DFT results

| crystal | symmetry | system | method | remark | result |
|---|---|---|---|---|---|
| TiSSe | - | nanosheet, in-plane uniaxial ε = +2.4%, ⊥ shortest lattice translation | r²SCAN | - | density of states N(E) averaged over approximately E_F ± 0.2 eV 0.189 states/eV per atom; total energy per atom referenced to zero strain 4.230 meV atom⁻¹; uniaxial membrane stress (negative in compression) 1.714 N/m |
| NiCu2Al3 | P4/mmm | - | PBE | - | density of states N(E) averaged over approximately E_F ± 0.2 eV 0.223 states/eV per atom |
| Sn5C4Ge | R3m | - | MS2 | doubtful | density of states N(E) averaged over approximately E_F ± 0.2 eV 0.150 states/eV per atom |
| Ag2Ni3Sn2 | C2/m | - | PW91 | - | density of states N(E) averaged over approximately E_F ± 0.2 eV 0.607 states/eV per atom |